Computed values

Q: What does r2SCAN+rVV10 shifted to the HSE06 gap give for UScSe4 in P2/m?
A: The calculated onset above band gap is 0.49 eV, the onset of direct absorption at 10 per μm is 2.44 eV, the direct absorption at 589 nm is 1.9 per μm and the efficiency of an ideal solar cell 0.5 μm thick by direct absorption is 17.6 %.

Task: estimate the r2SCAN shifted to the HSE06 gap result for IrLi6KO6 in R-3m.
Answer: calculated onset above band gap 0.09 eV, onset of direct absorption at 10 per μm 1.83 eV, direct absorption at 589 nm 5.9 per μm and efficiency of an ideal solar cell 0.5 μm thick by direct absorption 19.3 %

Task: estimate the r2SCAN+rVV10 shifted to the HSE06 gap result for C16H12ClN3S in P-1.
Answer: calculated onset above band gap 0.00 eV, onset of direct absorption at 10 per μm 2.89 eV, direct absorption at 589 nm 0.00 per μm and efficiency of an ideal solar cell 0.5 μm thick by direct absorption 5.9 %

Q: What does r2SCAN+U+rVV10 shifted to the HSE06 gap give for NiMgKCl6 in C2?
A: The calculated onset above band gap is 0.01 eV, the onset of direct absorption at 10 per μm is 1.72 eV and the efficiency of an ideal solar cell 0.5 μm thick by direct absorption is 30.2 %.